| formula | symmetry | case | theory | remark | result |
|---|---|---|---|---|---|
| Li2ReO3 | C2/m | - | r²SCAN | - | calculated least direct gap 1.17 eV |
| FeRuO4 | P2_1/c | - | HSE06 | - | energy of formation -1.24 eV/atom |
| CsAgBr2 | Cmcm | - | PBE | - | energy of formation -1.09 eV/atom |
| V2FePt3 | P2/c | - | r²SCAN | - | volume 14.2 Å³/atom |
| Rb2LiAs7 | R3 | - | HSEsol | - | calculated band gap 1.86 eV |
| Mo3Al8 | C2/m | - | r²SCAN | - | net moment 0.00 μB/atom |
| Ti3Mn2Sn3 | Cmcm | - | r²SCAN | the magnetic order is undecided | largest atomic moment 3.51 μB; magnetisation 0.00 T; size of the spin polarisation at Fermi level 0.0 %; lead of parallel spins over the best other order -1.9 meV per magnetic atom |
| iron orthotantalate | C2/m | - | r2SCAN+U | - | net moment 0.00 μB/atom |
| Tl2GeTeO6 | P-31c | spin-restricted | r2SCAN+rVV10 | - | bulk modulus 42 GPa |
| K2SnAs2 | Ibam | - | a fit to the RPA's screening (on r2SCAN's bands) | - | inverse range of the screening 1.09 Å⁻¹ |
| RbSn2Cl5 | I4/mcm | - | HSE06 | - | calculated least direct gap 3.88 eV |
| AgInI4 | R3 | - | PBE | - | volume 56.4 Å³/atom |
| iron diboride | P6/mmm | - | r²SCAN | - | bulk modulus 210 GPa |
| CuCdI3 | P-3m1 | - | r2SCAN+rVV10 | - | volume 32.5 Å³/atom |
| NaAuTe4 | P2/c | - | r2SCAN+rVV10 | - | net moment 0.00 μB/atom |
| Cu3Mn2O6 | C2/m | - | r2SCAN+rVV10 | - | density 5.92 g/cm³; energy above competing phases 95 meV/atom; cohesive energy 4.64 eV/atom; states at Fermi level 0.23 per eV per atom |